{"formula": "an isolated pair of neutral P and Rb atoms", "case": "lowest electronic state found, the interaction energy over the bare nuclei's repulsion", "xc": "scalar-relativistic r2SCAN", "remark": "not checked against measurements", "screening function (1.1 Å apart)": 0.0109, "screening function (1.2 Å apart)": 0.00787, "screening function (1.3 Å apart)": 0.00564, "screening function (1.4 Å apart)": 0.00402, "screening function (1.5 Å apart)": 0.00286, "screening function (1.6 Å apart)": 0.00204}
{"formula": "F + Ba system (two neutral atoms in free space)", "case": "screened-to-unscreened ratio of the internuclear potential, for the lowest state found", "xc": "scalar-relativistic r2SCAN", "remark": "not checked against measurements", "screening function (0.2 Å apart)": 0.246, "screening function (0.25 Å apart)": 0.189, "screening function (0.3 Å apart)": 0.151, "screening function (0.35 Å apart)": 0.122, "screening function (0.4 Å apart)": 0.0994, "screening function (0.45 Å apart)": 0.0807}
{"formula": "Nb + Re system (two neutral atoms in free space)", "case": "screened-to-unscreened ratio of the internuclear potential, for the lowest state found", "xc": "scalar-relativistic r2SCAN", "remark": "not checked against measurements", "screening function (0.8 Å apart)": 0.0112, "screening function (0.9 Å apart)": 0.00747, "screening function (1 Å apart)": 0.00492}
{"formula": "an isolated pair of neutral As atoms", "case": "lowest electronic state found, the interaction energy over the bare nuclei's repulsion", "xc": "scalar-relativistic r2SCAN", "remark": "not checked against measurements", "screening function (2 Å apart)": -0.000474}
{"formula": "an isolated pair of neutral Na and Ge atoms", "case": "lowest electronic state found, the interaction energy over the bare nuclei's repulsion", "xc": "scalar-relativistic r2SCAN", "remark": "not checked against measurements", "screening function (0.15 Å apart)": 0.345, "screening function (0.2 Å apart)": 0.266, "screening function (0.25 Å apart)": 0.212, "screening function (0.3 Å apart)": 0.167, "screening function (0.35 Å apart)": 0.132, "screening function (0.4 Å apart)": 0.105}
{"formula": "Mn + Mo system (two neutral atoms in free space)", "case": "screened-to-unscreened ratio of the internuclear potential, for the lowest state found", "xc": "scalar-relativistic r2SCAN", "remark": "not checked against measurements", "screening function (0.6 Å apart)": 0.0381, "screening function (0.7 Å apart)": 0.0244, "screening function (0.8 Å apart)": 0.0153, "screening function (0.9 Å apart)": 0.00979, "screening function (1 Å apart)": 0.00629, "screening function (1.1 Å apart)": 0.00401}
{"formula": "Ne + Ga system (two neutral atoms in free space)", "case": "screened-to-unscreened ratio of the internuclear potential, for the lowest state found", "xc": "scalar-relativistic r2SCAN", "remark": "not checked against measurements", "screening function (1 Å apart)": 0.0109, "screening function (1.1 Å apart)": 0.00728, "screening function (1.2 Å apart)": 0.00491, "screening function (1.3 Å apart)": 0.00336, "screening function (1.4 Å apart)": 0.00234, "screening function (1.5 Å apart)": 0.00166}
{"formula": "Ne + Co system (two neutral atoms in free space)", "case": "screened-to-unscreened ratio of the internuclear potential, for the lowest state found", "xc": "scalar-relativistic r2SCAN", "remark": "not checked against measurements; r2SCAN's free Co atom has a configuration that isn't the lowest in CCSD(T)", "screening function (1.3 Å apart)": 0.00325, "screening function (1.4 Å apart)": 0.00217, "screening function (1.5 Å apart)": 0.00147, "screening function (1.6 Å apart)": 0.000971, "screening function (1.8 Å apart)": 0.000435, "screening function (2 Å apart)": 0.000208}
{"formula": "C + Cs system (two neutral atoms in free space)", "case": "screened-to-unscreened ratio of the internuclear potential, for the lowest state found", "xc": "scalar-relativistic r2SCAN", "remark": "not checked against measurements", "screening function (1.6 Å apart)": 0.00126, "screening function (1.8 Å apart)": 0.000321, "screening function (2 Å apart)": -0.000246, "screening function (2.2 Å apart)": -0.000802}
{"formula": "La + Au system (two neutral atoms in free space)", "case": "screened-to-unscreened ratio of the internuclear potential, for the lowest state found", "xc": "scalar-relativistic r2SCAN", "remark": "not checked against measurements", "screening function (0.9 Å apart)": 0.00768, "screening function (1 Å apart)": 0.00528, "screening function (1.1 Å apart)": 0.00361}
{"formula": "Pd + Bi system (two neutral atoms in free space)", "case": "screened-to-unscreened ratio of the internuclear potential, for the lowest state found", "xc": "scalar-relativistic r2SCAN", "remark": "not checked against measurements", "screening function (0.4 Å apart)": 0.0615, "screening function (0.45 Å apart)": 0.0484, "screening function (0.5 Å apart)": 0.0389, "screening function (0.6 Å apart)": 0.0262, "screening function (0.7 Å apart)": 0.0178, "screening function (0.8 Å apart)": 0.0121}
{"formula": "Al + Ni system (two neutral atoms in free space)", "case": "screened-to-unscreened ratio of the internuclear potential, for the lowest state found", "xc": "scalar-relativistic r2SCAN", "remark": "not checked against measurements", "screening function (0.2 Å apart)": 0.266, "screening function (0.25 Å apart)": 0.212, "screening function (0.3 Å apart)": 0.166, "screening function (0.35 Å apart)": 0.131, "screening function (0.4 Å apart)": 0.104, "screening function (0.45 Å apart)": 0.0840}